formula  symmetry  system  method  remark  ΔEf [eV]
Nb4AsP3  Pmm2  neutral P vacancy (site 3 of 3), 32-atom cell, from the pure elements  r2SCAN meta-GGA  -  4.4
MoRe3S4Te4  R3m  neutral Te vacancy defect (next to 3 Re), 24-atom cell, from the pure elements  DFT (PBE)  doubtful: it includes the strain energy of another functional's geometry  2.4
Al5As2Sb3  I-4m2  neutral Sb self-interstitial, 30-atom cell, from the pure elements  r2SCAN meta-GGA  doubtful: it includes the strain energy of another functional's geometry  4.1
YGe2InTe5  P3m1  neutral Te vacancy defect (next to 3 Ge and 3 Y), 36-atom cell, from the pure elements  r2SCAN meta-GGA  doubtful: it includes the strain energy of another functional's geometry  2.7